Calculated properties

triclinic BiCuO8W2 (P1, #1), +1% biaxial strain parallel to (001), zero out-of-plane strain / DFT (PBEsol) / softest optical mode frequency at q = 0 (negative if unstable) 33.42 1/cm / one-third of the trace of the high-frequency dielectric tensor 6.532 / static refractive index n(0) averaged over directions 2.556
L10 MnPt, [001] axis strained uniaxially by +1.6% / rev-vdW-DF2+SOC (remark: doubtful: the run may have ended in a false, metastable or unconverged electronic or spin state) / DOS near E_F (about ±0.4 eV) 0.614 states/eV per atom / largest local magnetic moment (spin contribution) 3.576 μ_B; vs expt.: unstrained MnPt (P4/mmm): ordered moment = 4.3 μB (for Mn, neutron diffraction)
cubic AlMg (Pm-3m, #221) / HSE06 hybrid DFT (remark: without LO-TO splitting) / highest phonon wavenumber at q = 0 (without LO–TO splitting) 266 1/cm
monoclinic AuSc5 (C2/m, #12) / DFT (PBEsol) / softest optical mode frequency at q = 0 (negative if unstable) 57.97 1/cm
dolomite-type C2MgO6Sr / mBEEF (remark: doubtful) / hole conductivity effective mass (directional harmonic mean) 4.191 m_e
rhombohedral Cd7S4Te3 (R3m, #160) / PET-OMat-S (machine-learned potential) / atomic volume 30 Å^3/atom
SnTa2S4Se2 (C2/m) / HSE06+D3(BJ) / calculated electronic band gap 0.0 eV
Te (P3121), -1% uniaxial strain along [0001] / rMGGAC / calculated electronic band gap 1.2 eV; vs expt.: unstrained Te (P3121): band gap = 0.33 eV (0 K)
rhombohedral fluorine (R-3m, #166), at a pressure of 6 GPa / BLYP+D3 (remark: doubtful: the pseudopotential, basis or grid may have caused an error) / softest optical mode frequency at q = 0 (negative if unstable) -58.33 1/cm
triclinic ordered Mg0.5Cd0.5Se0.5Te0.25S0.25 (P1, #1) / r2SCAN meta-GGA / softest optical mode frequency at q = 0 (negative if unstable) 52.79 1/cm
rhombohedral Ag6F8Sr (R-3, #148), [1-100] axis strained uniaxially by +1.5% / DFT (PBEsol) (remark: without LO-TO splitting) / highest phonon wavenumber at q = 0 (without LO–TO splitting) 356 1/cm
rhombohedral AlC3Nb2Ti (R3m, #160) / r2SCAN meta-GGA / E_f -0.4 eV atom⁻¹
orthorhombic CaN6 (Fddd, #70) / SevenNet-l3i5 (machine-learned potential) / atomic volume 14 Å^3/atom
monoclinic Mg2O4Zr (C2/m, #12) / GW (G0W0 from r2SCAN) / calculated minimum direct band gap 6.121 eV
orthorhombic AsCuLa2S5 (Ima2, #46) / DFT (PBEsol) / calculated electronic band gap 1.1 eV
tetragonal Ge2MoNi2Pd (P4mm, #99), [001] axis strained uniaxially by -0.5% / HSE06 hybrid DFT / DOS near E_F (about ±0.2 eV) 0.493 states/eV per atom / strain energy 0.196 meV per atom / uniaxial stress (tension positive) -0.973 GPa